Simulation summary

Task: estimate the PBEsol result for a neutral arsenic-on-nitrogen antisite defect in In4NP2As (space group Pm, No. 6) (32-atom cell, from the pure elements).
Answer: formation energy -1.5 eV

Task: estimate the PBEsol result for a neutral Ge-on-As antisite in BaPd2GeAs (space group I4/mmm) (30-atom cell, from the pure elements).
Answer: formation energy 0.4 eV

Task: estimate the SevenNet-0 (machine-learned potential) result for a neutral niobium-on-tantalum antisite defect in TiTaNbIr (space group F-43m, No. 216) (32-atom cell, from the pure elements).
Answer: formation energy 0.2 eV

Q: What does HSE06 give for a neutral N vacancy (next to 3 Al and 1 Ga) in GaAl2N2As (space group P1) (24-atom cell, from the pure elements) (remark: doubtful: it includes the strain energy of another functional's geometry)?
A: The formation energy is 3.9 eV.

Task: estimate the r2SCAN+SOC result for a neutral La-on-Pd antisite in LaPdZnGe2 (space group I-4m2) (25-atom cell, from the pure elements) (remark: doubtful: it includes the strain energy of another functional's geometry).
Answer: formation energy 3.2 eV

Task: estimate the HSE06 result for a neutral tantalum-site vacancy (site 1 of 2) in TaSi2C3 (space group Cm, No. 8) (36-atom cell, from the pure elements) (remark: doubtful: it includes the strain energy of another functional's geometry).
Answer: formation energy 1.9 eV

Q: What does HSE06 give for a neutral palladium-on-calcium antisite defect in CaPdO3 (space group Cmcm, No. 63) (30-atom cell, from the pure elements) (remark: doubtful: it includes the strain energy of another functional's geometry)?
A: The formation energy is 6.8 eV.

Q: What does MACE-MPA-0 (machine-learned potential) give for a neutral Sn vacancy in Y2SnC (space group R-3m) (28-atom cell, from the pure elements)?
A: The formation energy is 1.4 eV.

Task: estimate the PBEsol result for a neutral hafnium-site vacancy in Hf2TiGe2 (space group P4/mbm, No. 127) (30-atom cell, from the pure elements).
Answer: formation energy 3.3 eV

Q: What does HSE06 give for a neutral silver-on-magnesium antisite defect (next to 6 Ag and 2 Mg) in Mg4Ag3 (space group R-3, No. 148) (28-atom cell, Ag-rich) (remark: doubtful: it includes the strain energy of another functional's geometry)?
A: The formation energy is -0.3 eV.

Q: What does SOGGA give for a neutral hydrogen interstitial defect in Ti3Co5 (space group Pbam, No. 55) (32-atom cell, Ti-rich) (remark: doubtful: it includes the strain energy of another functional's geometry)?
A: The formation energy is -0.4 eV.

Task: estimate the HSE06 result for a neutral strontium-site vacancy in SrAg2InGa (space group Imm2, No. 44) (25-atom cell, from the pure elements) (remark: doubtful: it includes the strain energy of another functional's geometry).
Answer: formation energy 3.1 eV

Task: estimate the PBEsol result for a neutral W vacancy (site 2 of 2) in WTi2SiC4 (space group Pm) (32-atom cell, from the pure elements).
Answer: formation energy 3.7 eV

Q: What does LDA give for a neutral selenium-site vacancy (site 1 of 5) in ordered Hf0.2Ti0.8SeTe (space group P3m1, No. 156) (45-atom cell, from the pure elements) (remark: doubtful: it includes the strain energy of another functional's geometry)?
A: The formation energy is 2.9 eV.

Q: What does r2SCAN+D3(BJ)-ATM give for a neutral titanium-site vacancy in Ti4MoAl3 (space group P4/mmm, No. 123) (32-atom cell, from the pure elements)?
A: The formation energy is 2.0 eV.

Q: What does HSE06 give for a neutral hafnium-on-antimony antisite defect in ordered Hf0.5Zr0.5Sb0.5As0.5 (space group P-3m1, No. 164) (32-atom cell, from the pure elements) (remark: doubtful: it includes the strain energy of another functional's geometry)?
A: The formation energy is 5.3 eV.

Task: estimate the LDA result for a neutral tin-site vacancy (next to 3 Si and 1 Sn) in Sn2Si5 (space group C2/m, No. 12) (42-atom cell, Sn-rich) (remark: doubtful).
Answer: formation energy 2.9 eV

Q: What does PBEsol give for a neutral hafnium-site vacancy (6-fold site) in Hf3Co3Ga (space group Cmcm, No. 63) (42-atom cell, from the pure elements)?
A: The formation energy is 3.6 eV.

Task: estimate the PBEsol result for a neutral silver-site vacancy (site 1 of 4) in Ag9Al2Sn (space group P4/mmm, No. 123) (24-atom cell, from the pure elements).
Answer: formation energy 0.7 eV

Task: estimate the PBEsol result for neutral interstitial aluminum in Sr2Zn3Al4Si (space group P-4m2, No. 115) (30-atom cell, from the pure elements).
Answer: formation energy 3.1 eV

Q: What does r2SCAN+D3(BJ)-ATM give for a neutral platinum-on-tin antisite defect in NbPt6Sn (space group P4/mmm, No. 123) (32-atom cell, from the pure elements)?
A: The formation energy is 0.5 eV.

Task: estimate the SevenNet-l3i5 (machine-learned potential) result for a neutral scandium-site vacancy (site 2 of 2) in Sc2SbS (space group R3m, No. 160) (28-atom cell, from the pure elements).
Answer: formation energy 2.3 eV

Task: estimate the HSE06 result for a neutral scandium-site vacancy in ScCoCuSn (space group F-43m, No. 216) (32-atom cell, from the pure elements) (remark: doubtful: it includes the strain energy of another functional's geometry).
Answer: formation energy 1.2 eV

Task: estimate the r2SCAN result for a neutral magnesium-site vacancy in Mg2Au9Zn (space group P4/mmm, No. 123) (24-atom cell, from the pure elements).
Answer: formation energy 1.7 eV